First-principles data

BeInAlSiN4 (space group #7) by HSE06 → theoretical lowest direct bandgap 4.48 eV
AgNb2O6 (space group #14) by HSE06 → theoretical lowest direct bandgap 2.13 eV
LiMgInF6 (space group #150) by HSE06 → theoretical lowest direct bandgap 7.67 eV
Cs3PS4 (space group Pnma) by HSE06 → theoretical lowest direct bandgap 4.02 eV, theoretical E_gap with SO coupling 3.99 eV